Calculated properties

H2O* + F* → HF* + OH* on Mo(321) (10.8 F/nm² precoverage), A = 1.11 nm² by harmonic transition-state theory on optB88-vdW//rev-vdW-DF2 (remark: the same calculation in rev-vdW-DF2 missed its lab check on clean surfaces' barriers) → log10 of the forward rate constant in s⁻¹ (200 °C, per site at unit coverages) 9.1, log10 of the forward rate constant in s⁻¹ (300 °C, per site at unit coverages) 9.4, log10 of the forward rate constant in s⁻¹ (400 °C, per site at unit coverages) 9.7, log10 of the backward rate constant in s⁻¹ (300 °C, per site at unit coverages) 8.6
atomic H adsorbed on Al/Sc-terminated Al3Sc(111) precovered with 2.5 acac per nm², 2.03 nm² cell, acac: acetylacetonate by RPBE//rev-vdW-DF2 (remark: the same calculation in rev-vdW-DF2 missed its lab check on clean surfaces) → formation energy (against H2(g)) -0.16 eV
dissociation of adsorbed SiH3N(CH3)2 into adsorbed N(CH3)2 and SiH3 on Si-terminated TaSi2(10-12) with 7.9 preadsorbed Br atoms per nm², A = 1.53 nm² by RPBE//rev-vdW-DF2 (remark: the layer has a lower arrangement that the search missed; the saddle has no imaginary mode on a rigid slab; the surface itself rearranges; the layer rearranges into a higher form than its reference, and a lower one may exist; may include a further rebuilding of the surface; a lower path, on which other bonds change too, may exist) → energy of the transition state relative to the gas-phase reactant 5.15 eV
the gas-phase protolysis SiH2Cl2 + CH3SH → SiHCl2SCH3 + H2 by transition-state theory with Eckart tunneling on r2SCAN-D4//ωB97X-D3(BJ) (remark: the same calculation in ωB97M-V missed its lab check on rates) → log10 of the rate constant in cm³ molecule⁻¹ s⁻¹ (100 °C, high-pressure limit) -35.0, log10 of the rate constant in cm³ molecule⁻¹ s⁻¹ (200 °C, high-pressure limit) -30.8, log10 of the rate constant in cm³ molecule⁻¹ s⁻¹ (300 °C, high-pressure limit) -27.9, log10 of the rate constant in cm³ molecule⁻¹ s⁻¹ (400 °C, high-pressure limit) -25.8
Al0.67Sc0.33N in the sodium chloride structure with Hf occupying 8.33% of the cation positions and C occupying 8.33% of the anion positions, fully relaxed Al28Sc16Hf4C4N44 supercell, one special quasi-random structure by HSE06 on r2SCAN+rVV10 geometries (remark: not checked against measurements) → highest filled level relative to the wurtzite phase's (aligned at the anions) 0.45 eV, lowest empty level relative to the wurtzite phase's (aligned at the anions) -1.19 eV
amorphous oxide of In and Ga in the atomic ratio 3:1, In atom (bonded to 6 O; 3.51 Å from the defect) at an O vacancy holding two H (charge 0; as two H on metals; the missing O was bonded to 2 In and 2 Ga; nearest metals Ga at 1.8 Å, In at 2.3 Å, Ga at 2.5 Å, In at 2.6 Å and Ga at 3.5 Å) by r2SCAN (remark: not checked against measurements; a learned potential made the glass; with the core hole its sign may differ) → initial-state In 1s binding-energy shift (relative to its element's mean in the defect-free film) -0.32 eV, initial-state In 1s binding-energy shift (relative to the same atom without the defect) 0.06 eV
additional germanium atom in the amorphous Cu50Ta50 matrix, relaxation started from the biggest holes in the network, averaged over sites by r2SCAN (remark: a learned potential made the glass) → Bader charge of Ge (at rest) -0.58 e, Bader volume of Ge (at rest) 15.9 Å³, magnetic moment of Ge (at rest) 0 μB, distance from Ge to its nearest atom (at rest) 2.32 Å
amorphous InGaZnO4 surface with 6.9 OH groups per nm², band of the antisymmetric C-H stretch of CH3 bonded to N (the lower in wavenumber of 2 such; 2 modes per cell) at the reacting site before the step O-H* + O-SiMe2(NMe2)* → (O)2SiMe2* + HNMe2 (earlier: SiMe2(NMe2)2 binds at O-H and loses NMe2 as HNMe2), simulation cell of 1.2 nm² by PBEsol (remark: not checked against measurements; one small patch, and a learned potential made the glass; rough, from few k-points) → infrared intensity (per cell, summed over both in-plane directions) 43 km/mol
gas-phase abstraction Rh(C2H4)2(acac) + F → Rh(CH3C(O)CHC(CH2)O)(C2H4)2 + HF, acac: acetylacetonate by ωB97X-D3(BJ) → Hirshfeld charge on the Rh in the first product 0.36 e, F-H distance (new bond in the second product) 0.93 Å, F-H Mayer bond order (new bond in the second product) 0.97, Hirshfeld charge on the F in the second product -0.22 e
wurtzite Al0.67Sc0.33N with Y on 16.7% of the cation sites, (0001) film at -3% biaxial strain, one quasi-random Al24Sc16Y8N48 cell, uniform polarization reversal through the layered hexagonal structure by r2SCAN+rVV10 (remark: this method missed its lab check; real films switch at far lower fields) → intrinsic coercive field from the path's steepest slope (forward) 46.2 MV/cm, intrinsic coercive field from the path's steepest slope (backward) 45.5 MV/cm
ferroelectric Pca2_1 Hf0.5Zr0.5O2(001) film sandwiched between Nb-terminated NbN(111) electrodes under short-circuit conditions, 8 cation planes thick, ordered alloy, rock-salt NbN strained to fit the film, abrupt single-domain model, polarization counted from cubic fluorite, polarized from bottom to top, with one O moved from the film's outermost layer into the electrode at the top interface, one per 79 Å², neutral cell by LDA on r2SCAN+rVV10 geometries (remark: the same calculation in r2SCAN+rVV10 missed its lab check; an electrode reconstructed; includes a change in the film far from the defect) → energy to move that O into the electrode 2.33 eV
bare TiO2(110) in the rutile structure, band of the Mo-O stretch of O bonded to Mo and Ti (mixed with the symmetric Mo-O stretch of O bonded to Mo and two Ti; one mode per cell) at the reacting site after the step MoO2Cl2 → MoO2Cl* + Cl*, simulation cell of 1.1 nm² by PBEsol (remark: not checked against measurements; the product may have lower forms; rough, from few k-points) → infrared intensity (per cell, summed over both in-plane directions) 330 km/mol
•As≡Ga2Al dangling bond with an added H, near the Al2O3/GaAs(001) interface with As termination, 1.0 Å inside GaAs from interface 2, where its bottom As-terminated (001) surface meets Al2O3 by HSE06 (remark: one site in one model) → net spin moment (charge state +2) 0.00 μB
Ru(0001) with no preadsorbed species, band of the skeletal bend at C bonded to O, two Ru and W (mixed with the skeletal bend at C bonded to O and W; skeletal bend at W bonded to five C and four Ru; the highest in wavenumber of 3 such; one mode per cell) at the reacting site after the step W(CO)6 → W(CO)5* + CO*, simulation cell of 1.0 nm² by PBEsol (remark: not checked against measurements; the product may have lower forms) → infrared intensity (per cell, field normal to the surface) 23 km/mol
Ho-doped monoclinic HfO2 (P21/c) with Ho on 12.5% of cation sites and charge-compensating vacancies on 3.12% of O sites, fully relaxed Hf28Ho4O62 supercell, one special quasi-random structure by LDA → mean static permittivity (at fixed strain) 17.2, lowest principal static permittivity (at fixed strain) 14.8, middle principal static permittivity (at fixed strain) 17.5, highest principal static permittivity (at fixed strain) 19.2
Mn at the coincidence interface of Mo(110) with TiN(001), substituting on the most compressed Mo site, one solute atom per 0.84 nm², matched at 12:10 surface cells, rotated by 26.2°, TiN strained by -1.9% and -4.1% by r2SCAN (remark: not checked against measurements; an idealized interface, with no sites tried inside the TiN) → segregation energy from a substitutional site in bulk Mo (negative if bound) -0.02 eV